1. the reaction Rh(MeCp)* + H* → Rh* + MeCpH* on Rh(211), MeCpH: 1-methylcyclopentadiene: rev-vdW-DF2 (remark: the saddle is only one stage's, and another may be higher; the barrier may be too low, as DFT didn't follow the whole path; DFT didn't follow the whole path) Rh-C distance in the transition state (breaking bond) 3.25 Å, C-H distance in the transition state (forming bond) 1.14 Å, magnitude of the transition state's imaginary frequency (rigid slab) 71 cm-1, net Bader charge on the adsorbate in the transition state -0.19 e, zero-point correction to the forward barrier 0.06 eV